Calculated properties

HSE06-D3(BJ) on r2SCAN+rVV10 geometries predicts that the InSe/InSe bilayer at 0° twist with its top layer translated halfway from AbbA BccB to AbbA CaaC registry (biaxial strain of +4%, stacking sequence read from the bottom up, capital letters denote anions) (remark: not checked against measurements; sensitive to the layer spacing, which this method didn't relax) has an energy relative to AbbA BccB stacking of 38.04 meV per unit cell. optB86b-vdW gives a parallel bilayer of GaSe midway between AbbA BccB and AbbA CaaC stacking (sites lettered from the bottom, anions in capitals) (remark: not checked against measurements; sensitive to the choice of valence shells) an energy relative to AbbA BccB stacking of 14.69 meV per unit cell and an interlayer spacing between the facing atomic planes of 3.331 Å. optB86b-vdW gives a parallel bilayer of GaS in AbbA AbbA stacking (sites lettered from the bottom, anions in capitals) (remark: not checked against measurements; sensitive to the choice of valence shells) an energy relative to AbbA BccB stacking of 65.21 meV per unit cell and an interlayer spacing between the facing atomic planes of 3.731 Å.